Q: What does DFT (LDA) give for cubic ZrSe2 (zirconium(IV) selenide) [Fm-3m, No. 225] (remark: doubtful: it includes the strain energy of another functional's geometry)?
A: The energy relative to the P42/nmc structure is 57.85 meV/atom.

Q: What does rVV10 give for tetragonal HfS2 (hafnium(IV) sulfide) [I41/amd, No. 141] (remark: doubtful: it includes the strain energy of another functional's geometry)?
A: The energy relative to the P42/nmc structure is -129.4 meV/atom.

Q: What does DFT (PBEsol) give for anatase hafnium dioxide?
A: The energy relative to the P42/nmc structure is -7.26 meV/atom.

Q: What does DFT (LDA) give for baddeleyite titanium(IV) oxide?
A: The energy relative to the P42/nmc structure is -92.05 meV/atom.

Q: What does DFT (PBE) give for α-sodium tetrahydridoborate [F-43m, No. 216]?
A: The energy relative to the P42/nmc structure is 13.52 meV/atom.